DFT results

At the r2SCAN, quasi-harmonic to first order level, spinel Y2MgTe4 shows an average linear CTE at 300 K (r2SCAN) of 7.7 10⁻⁶/K, a r²SCAN mean coefficient of linear thermal expansion (CLTE) between 300 and 1000 K of 8.1 10⁻⁶/K, an average Grüneisen parameter at 300 K (r2SCAN) of 0.87 and a r2SCAN thermal pressure coefficient at 300 K of 0.99 MPa/K. At the r2SCAN, quasi-harmonic to first order level, SrSmAl3O7 (space group Cmm2, No. 35) shows an average linear CTE at 300 K (r2SCAN) of 6.9 10⁻⁶/K, a r²SCAN mean coefficient of linear thermal expansion (CLTE) between 300 and 1000 K of 8.2 10⁻⁶/K, an average Grüneisen parameter at 300 K (r2SCAN) of 1.08 and a r2SCAN thermal pressure coefficient at 300 K of 2.40 MPa/K. According to r2SCAN, quasi-harmonic to first order, Co3NiSi8 (space group Pm-3m, No. 221) has an average linear CTE at 300 K (r2SCAN) of 8.1 10⁻⁶/K, a r²SCAN mean coefficient of linear thermal expansion (CLTE) between 300 and 1000 K of 9.3 10⁻⁶/K, an average Grüneisen parameter at 300 K (r2SCAN) of 1.66 and a r2SCAN thermal pressure coefficient at 300 K of 4.59 MPa/K. Experiment gives YB4 (P4/mbm) a linear thermal expansion coefficient of 7.68 10⁻⁶/K (ceramic, 293 to 1273 K, quasi-isotropic mean, pressed and sintered). At the r2SCAN, quasi-harmonic to first order level, YB4 (space group P4/mbm, No. 127) shows an average linear CTE at 300 K (r2SCAN) of 5.5 10⁻⁶/K, a r²SCAN mean coefficient of linear thermal expansion (CLTE) between 300 and 1000 K of 7.6 10⁻⁶/K, an average Grüneisen parameter at 300 K (r2SCAN) of 1.25 and a r2SCAN thermal pressure coefficient at 300 K of 2.93 MPa/K. At the r2SCAN, quasi-harmonic to first order level, Ti2GaC MAX phase shows an average linear CTE at 300 K (r2SCAN) of 7.3 10⁻⁶/K, a r²SCAN mean coefficient of linear thermal expansion (CLTE) between 300 and 1000 K of 8.34 10⁻⁶/K, an average Grüneisen parameter at 300 K (r2SCAN) of 1.32 and a r2SCAN thermal pressure coefficient at 300 K of 3.23 MPa/K. At the r2SCAN, quasi-harmonic to first order level, ScInF6 (space group R-3, No. 148) shows an average linear CTE at 300 K (r2SCAN) of 38.8 10⁻⁶/K, an average Grüneisen parameter at 300 K (r2SCAN) of 0.44, a r2SCAN thermal pressure coefficient at 300 K of 0.98 MPa/K, an αa (300 K, r2SCAN) of 66.1 10⁻⁶/K, a r2SCAN lattice thermal expansion coefficient (1/b)(db/dT) at 300 K of 66.1 10⁻⁶/K and an αc (300 K, r²SCAN) of -15.7 10⁻⁶/K. According to r2SCAN, quasi-harmonic to first order, Nb4N5 (space group I4/m, No. 87) has an average linear CTE at 300 K (r2SCAN) of 6.7 10⁻⁶/K, a r²SCAN mean coefficient of linear thermal expansion (CLTE) between 300 and 1000 K of 8.0 10⁻⁶/K, an average Grüneisen parameter at 300 K (r2SCAN) of 2.02 and a r2SCAN thermal pressure coefficient at 300 K of 5.61 MPa/K. According to r2SCAN, quasi-harmonic to first order, TmB2C2 (space group P4/mbm, No. 127) has an average linear CTE at 300 K (r2SCAN) of 6.52 10⁻⁶/K, a r²SCAN mean coefficient of linear thermal expansion (CLTE) between 300 and 1000 K of 8.0 10⁻⁶/K, an average Grüneisen parameter at 300 K (r2SCAN) of 1.32 and a r2SCAN thermal pressure coefficient at 300 K of 3.21 MPa/K. According to r2SCAN, quasi-harmonic to first order, Mg2V2O7 (space group P-1, No. 2) has an average linear CTE at 300 K (r2SCAN) of 12.4 10⁻⁶/K, an average Grüneisen parameter at 300 K (r2SCAN) of 1.23, a r2SCAN thermal pressure coefficient at 300 K of 3.03 MPa/K, an αa (300 K, r2SCAN) of -0.3 10⁻⁶/K, a r2SCAN lattice thermal expansion coefficient (1/b)(db/dT) at 300 K of 11.4 10⁻⁶/K and an αc (300 K, r²SCAN) of 25.5 10⁻⁶/K. According to r2SCAN, quasi-harmonic to first order, Sc2InAl2 (space group P4/mbm) has an average linear CTE at 300 K (r2SCAN) of 14.6 10⁻⁶/K, a r²SCAN mean coefficient of linear thermal expansion (CLTE) between 300 and 1000 K of 15.6 10⁻⁶/K, an average Grüneisen parameter at 300 K (r2SCAN) of 1.718 and a r2SCAN thermal pressure coefficient at 300 K of 3.24 MPa/K. According to r2SCAN, quasi-harmonic to first order, MnGa2Se4 (space group I-42m, No. 121) has an average linear CTE at 300 K (r2SCAN) of 7.8 10⁻⁶/K, a r²SCAN mean coefficient of linear thermal expansion (CLTE) between 300 and 1000 K of 8.3 10⁻⁶/K, an average Grüneisen parameter at 300 K (r2SCAN) of 0.60 and a r2SCAN thermal pressure coefficient at 300 K of 0.95 MPa/K. According to r2SCAN, quasi-harmonic to first order, NaGe3P3 (space group Pmc21) has an average linear CTE at 300 K (r2SCAN) of 14.3 10⁻⁶/K, an average Grüneisen parameter at 300 K (r2SCAN) of 0.77, a r2SCAN thermal pressure coefficient at 300 K of 1.26 MPa/K, an αa (300 K, r2SCAN) of 6.9 10⁻⁶/K, a r2SCAN lattice thermal expansion coefficient (1/b)(db/dT) at 300 K of 19.8 10⁻⁶/K and an αc (300 K, r²SCAN) of 16.1 10⁻⁶/K. According to r2SCAN, quasi-harmonic to first order, BaSr2Y6O12 (space group P-6) has an average linear CTE at 300 K (r2SCAN) of 9.8 10⁻⁶/K, a r²SCAN mean coefficient of linear thermal expansion (CLTE) between 300 and 1000 K of 10.8 10⁻⁶/K, an average Grüneisen parameter at 300 K (r2SCAN) of 1.50 and a r2SCAN thermal pressure coefficient at 300 K of 3.46 MPa/K. At the r2SCAN, quasi-harmonic to first order level, HfTa3C4 (space group Pm-3m, No. 221) shows an average linear CTE at 300 K (r2SCAN) of 6.2 10⁻⁶/K, a r²SCAN mean coefficient of linear thermal expansion (CLTE) between 300 and 1000 K of 7.21 10⁻⁶/K, an average Grüneisen parameter at 300 K (r2SCAN) of 2.10 and a r2SCAN thermal pressure coefficient at 300 K of 5.73 MPa/K. According to r2SCAN, quasi-harmonic to first order, Sc3Ni4Ge2Si2 (space group Immm) has an average linear CTE at 300 K (r2SCAN) of 10.8 10⁻⁶/K, a r²SCAN mean coefficient of linear thermal expansion (CLTE) between 300 and 1000 K of 11.7 10⁻⁶/K, an average Grüneisen parameter at 300 K (r2SCAN) of 1.76 and a r2SCAN thermal pressure coefficient at 300 K of 4.58 MPa/K. According to r2SCAN, quasi-harmonic to first order, Ag2GeS3 (space group P21/c) has an average linear CTE at 300 K (r2SCAN) of 21.1 10⁻⁶/K, an average Grüneisen parameter at 300 K (r2SCAN) of 1.39, a r2SCAN thermal pressure coefficient at 300 K of 2.37 MPa/K, an αa (300 K, r2SCAN) of 42.5 10⁻⁶/K, a r2SCAN lattice thermal expansion coefficient (1/b)(db/dT) at 300 K of 15.0 10⁻⁶/K and an αc (300 K, r²SCAN) of 21.7 10⁻⁶/K.